We ran optPBE-vdW on the (100) surface plane of VPd<sub>5</sub> (Cmmm, orthorhombic) (7.7 Å thin film) (remark: doubtful) and found that its work function is 5.08 eV. We ran HSEsol+SOC on the (010) surface of NbCuSn (Pnma) (5.8 Å film) and found that its work function is 4.74 eV. We ran DFT (r2SCAN) on a (101) film of Ag<sub>6</sub>Al (roughly 9 Å in thickness, corresponding to a {771} face of the cubic parent) and found that its work function is 4.18 eV. When the (10-11) surface plane of Mo<sub>6</sub>Ni<sub>7</sub> (R-3m, rhombohedral) (4.0 Å thin film) is calculated with HSEsol, the work function is 4.42 eV. When the (110) surface plane of Zr<sub>2</sub>CoNiSb<sub>2</sub> (I-42d, tetragonal) (6.4 Å thin film) is calculated with BEEF-vdW, the work function is 4.18 eV. We ran hybrid DFT (HSE06) on the (10-10) surface plane of C14 Laves phase TiCr<sub>2</sub> (4.2 Å thin film) and found that its work function is 3.90 eV. We ran MS0 on a sheet of HfTe (P4/nmm, tetragonal) (1 ML) and found that its work function is 3.40 eV. We ran MS-PBEl on the (101) surface plane of Zr<sub>4</sub>VN<sub>4</sub> (I4/m, tetragonal) (7.6 Å thin film) and found that its work function is 3.03 eV.